Calculated properties

We ran scalar-relativistic MP2 on an isolated pair of neutral Sc and Ga atoms (lowest electronic state found, relative to the separate atoms) (remark: not checked against measurements) and found that its interaction energy at a separation of 0.5 Å is 1166.9 eV, its interaction energy at a separation of 0.6 Å is 622.7 eV, its interaction energy at a separation of 0.7 Å is 363.2 eV, its interaction energy at a separation of 0.8 Å is 227.2 eV, its interaction energy at a separation of 0.9 Å is 147.7 eV and its interaction energy at a separation of 1 Å is 97.20 eV.
We ran scalar-relativistic CCSD(T) on an isolated Xe⁰–La⁰ atom pair (lowest-energy state found, with respect to the isolated atoms) (remark: not checked against measurements) and found that its interaction energy at a separation of 0.9 Å is 530.7 eV, its interaction energy at a separation of 1 Å is 354.8 eV, its interaction energy at a separation of 1.2 Å is 176.7 eV, its interaction energy at a separation of 1.3 Å is 128.2 eV, its interaction energy at a separation of 1.5 Å is 68.99 eV and its interaction energy at a separation of 1.6 Å is 49.85 eV.
When an isolated Na⁰–Sc⁰ atom pair (lowest-energy state found, with respect to the isolated atoms) is calculated with scalar-relativistic LDA (remark: not checked against measurements), the interaction energy at a separation of 0.4 Å is 1049.3 eV, the interaction energy at a separation of 0.45 Å is 759.4 eV, the interaction energy at a separation of 0.5 Å is 552.3 eV, the interaction energy at a separation of 0.6 Å is 309.5 eV, the interaction energy at a separation of 0.7 Å is 187.7 eV and the interaction energy at a separation of 0.8 Å is 122.4 eV.
We ran scalar-relativistic CCSD(T) on an isolated pair of neutral Rb and I atoms (lowest electronic state found, relative to the separate atoms) (remark: not checked against measurements) and found that its interaction energy at a separation of 1.5 Å is 44.22 eV, its interaction energy at a separation of 1.6 Å is 31.93 eV, its interaction energy at a separation of 1.8 Å is 16.64 eV, its interaction energy at a separation of 2 Å is 7.705 eV, its interaction energy at a separation of 2.2 Å is 2.451 eV and its interaction energy at a separation of 2.4 Å is -0.530 eV.
We ran scalar-relativistic Hartree-Fock on an isolated Cr⁰–Au⁰ atom pair (lowest-energy state found, with respect to the isolated atoms) (remark: not checked against measurements) and found that its interaction energy at a separation of 1.3 Å is 46.73 eV, its interaction energy at a separation of 1.4 Å is 31.49 eV, its interaction energy at a separation of 1.5 Å is 21.03 eV, its interaction energy at a separation of 1.6 Å is 14.00 eV, its interaction energy at a separation of 1.8 Å is 5.955 eV and its interaction energy at a separation of 2 Å is 2.181 eV.
When an isolated pair of neutral C and Na atoms (lowest electronic state found, relative to the separate atoms) is calculated with scalar-relativistic r2SCAN (remark: not checked against measurements), the interaction energy at a separation of 0.3 Å is 739.4 eV, the interaction energy at a separation of 0.35 Å is 524.0 eV, the interaction energy at a separation of 0.4 Å is 375.3 eV, the interaction energy at a separation of 0.45 Å is 271.7 eV, the interaction energy at a separation of 0.5 Å is 199.2 eV and the interaction energy at a separation of 0.6 Å is 111.3 eV.
We ran scalar-relativistic MP2 on an isolated As⁰–Cd⁰ atom pair (lowest-energy state found, with respect to the isolated atoms) (remark: not checked against measurements) and found that its interaction energy at a separation of 1.4 Å is 29.06 eV, its interaction energy at a separation of 1.5 Å is 18.90 eV, its interaction energy at a separation of 1.6 Å is 12.31 eV, its interaction energy at a separation of 1.8 Å is 5.193 eV, its interaction energy at a separation of 2 Å is 2.250 eV and its interaction energy at a separation of 2.2 Å is 0.917 eV.
We ran scalar-relativistic r2SCAN on an isolated pair of neutral B and Y atoms (lowest electronic state found, relative to the separate atoms) (remark: not checked against measurements) and found that its interaction energy at a separation of 0.4 Å is 838.4 eV, its interaction energy at a separation of 0.45 Å is 607.8 eV, its interaction energy at a separation of 0.5 Å is 451.2 eV, its interaction energy at a separation of 0.6 Å is 264.6 eV, its interaction energy at a separation of 0.7 Å is 162.9 eV and its interaction energy at a separation of 0.8 Å is 101.0 eV.
When an isolated N⁰–Au⁰ atom pair (lowest-energy state found, with respect to the isolated atoms) is calculated with scalar-relativistic CCSD(T) (remark: not checked against measurements), the interaction energy at a separation of 0.5 Å is 858.7 eV, the interaction energy at a separation of 0.6 Å is 473.3 eV, the interaction energy at a separation of 0.7 Å is 265.5 eV, the interaction energy at a separation of 0.8 Å is 152.7 eV, the interaction energy at a separation of 0.9 Å is 89.86 eV and the interaction energy at a separation of 1 Å is 53.34 eV.
We ran scalar-relativistic ωB97M-V on an isolated F⁰–Hf⁰ atom pair (lowest-energy state found, with respect to the isolated atoms) (remark: not checked against measurements) and found that its interaction energy at a separation of 0.5 Å is 940.7 eV, its interaction energy at a separation of 0.6 Å is 511.2 eV and its interaction energy at a separation of 0.7 Å is 283.5 eV.
When an isolated pair of neutral Al and Cr atoms (lowest electronic state found, relative to the separate atoms) is calculated with scalar-relativistic Hartree-Fock (remark: not checked against measurements), the interaction energy at a separation of 0.45 Å is 897.4 eV, the interaction energy at a separation of 0.5 Å is 663.9 eV, the interaction energy at a separation of 0.6 Å is 394.8 eV, the interaction energy at a separation of 0.7 Å is 253.4 eV, the interaction energy at a separation of 0.8 Å is 167.2 eV and the interaction energy at a separation of 0.9 Å is 108.1 eV.
When an isolated Zr⁰–Ru⁰ atom pair (lowest-energy state found, with respect to the isolated atoms) is calculated with scalar-relativistic MP2 (remark: not checked against measurements), the interaction energy at a separation of 0.3 Å is 10518.9 eV, the interaction energy at a separation of 0.5 Å is 2558.2 eV, the interaction energy at a separation of 0.6 Å is 1438.9 eV, the interaction energy at a separation of 0.7 Å is 859.3 eV, the interaction energy at a separation of 0.9 Å is 301.9 eV and the interaction energy at a separation of 1 Å is 176.4 eV.